DFT results

At the rev-vdW-DF2 level, the reaction N2H4* → 2 NH2* on Rh(111) precovered with 1.9 (MeCp) per nm² (cell cross-section 1.57 nm^2) shows a transition-state N–N bond length for the bond being broken of 1.93 Å, an imaginary frequency of the transition state (magnitude, rigid slab) of 299 cm-1, a total net Bader charge of the adsorbed species in the TS geometry of -0.09 e and a ZPE correction to the forward barrier of -0.11 eV.